Computed values

Li2Ca11Mg21Pd2O36 [Cm]
functional: PBE0
calculated density: 3.79 g/cm^3
E_hull (compound itself excluded from the hull): 95 meV per atom

6H-BaGeO3 [P63/mmc]
functional: r2SCAN
calculated density: 6.90 g/cm^3
E_hull (compound itself excluded from the hull): 120 meV per atom
cohesive energy: 5.27 eV atom⁻¹
expt.: BaGeO3 (hexagonal): density 4.73 g/cm³

CaY15In15SiO48 [P1]
functional: HSE06
calculated density: 6.36 g/cm^3
E_hull (compound itself excluded from the hull): 79 meV per atom

TlIrS2 [R-3m]
functional: r2SCAN
calculated density: 9.32 g/cm^3
E_hull (compound itself excluded from the hull): 40 meV per atom
cohesive energy: 4.21 eV atom⁻¹

Ti19O4N17 [P-1], spin polarization neglected
functional: r2SCAN
calculated density: 5.12 g/cm^3
cohesive energy: 6.65 eV atom⁻¹
total DOS at the Fermi energy: 0.364 per eV per atom

BaTi4O6 [P4/mmm]
functional: r2SCAN+U
calculated density: 5.26 g/cm^3
E_hull (compound itself excluded from the hull): 62 meV per atom

K2Pd5AlAs2 [I4/mmm]
functional: r2SCAN
calculated density: 6.55 g/cm^3
E_hull (compound itself excluded from the hull): 3 meV per atom
cohesive energy: 3.75 eV atom⁻¹
total DOS at the Fermi energy: 0.36 per eV per atom

BiSc(BO3)2 [R-3]
functional: r2SCAN
calculated density: 5.41 g/cm^3
E_hull (compound itself excluded from the hull): -4 meV per atom
cohesive energy: 6.18 eV atom⁻¹

alpha-TeO2
functional: r2SCAN
calculated density: 5.87 g/cm^3
E_hull (compound itself excluded from the hull): -63 meV per atom
cohesive energy: 3.71 eV atom⁻¹
expt.: density 5.9 g/cm³ (paratellurite, single crystal, 293 K), cohesive energy 241.8 kcal/mol

LiLa2YTa2O8F4 [C2/c]
functional: r2SCAN
calculated density: 6.57 g/cm^3
E_hull (compound itself excluded from the hull): 13 meV per atom
cohesive energy: 6.80 eV atom⁻¹

antifluorite Rb2Se
functional: r2SCAN
calculated density: 3.18 g/cm^3
E_hull (compound itself excluded from the hull): -180 meV per atom
cohesive energy: 2.60 eV atom⁻¹
expt.: density 3.22 g/cm³, cohesive energy 2.78 eV per atom (heats of formation)

rutile-type SiO2
functional: r2SCAN
calculated density: 4.27 g/cm^3
cohesive energy: 6.33 eV atom⁻¹
expt.: density 4.3 g/cm³ (stishovite, approximate), cohesive energy 1809.7 kJ/mol (stishovite, 298 K, enthalpy of atomisation from thermochemical data)

Ba28In24OSe19 [Cm]
functional: r2SCAN+rVV10
calculated density: 5.54 g/cm^3
E_hull (compound itself excluded from the hull): 39 meV per atom
cohesive energy: 4.06 eV atom⁻¹
total DOS at the Fermi energy: 0.15 per eV per atom

K2MoO4 [Fd-3m]
functional: r2SCAN+U+rVV10
calculated density: 3.30 g/cm^3
E_hull (compound itself excluded from the hull): 35 meV per atom
expt.: K2MoO4 (monoclinic, C2/m): density 3.105 g/cm³ (X-ray powder diffraction)

InMo3O6 [P1]
functional: r2SCAN
calculated density: 5.43 g/cm^3
E_hull (compound itself excluded from the hull): 157 meV per atom
cohesive energy: 5.38 eV atom⁻¹

Ca2LaAgAsBr5 [P-3m1]
functional: r2SCAN+rVV10
calculated density: 4.33 g/cm^3
E_hull (compound itself excluded from the hull): 31 meV per atom
cohesive energy: 4.14 eV atom⁻¹